compound  system  theory  remark  result
polar orthorhombic (Pca21) HfO2 with Ce on 12.5% of the cation sites, with the dopants filling adjacent cation planes in turn, normal to the polar phase's a axis  stress-free, Hf28Ce4O64 cell  hybrid DFT (HSE06)  not checked against measurements  theoretical band-gap energy (counting any defect levels) 4.0 eV
NaTaO3 (perovskite)  (001) film at -3% biaxial strain, space group Pna21  r2SCAN+rVV10  not checked against measurements  theoretical band-gap energy 3.4 eV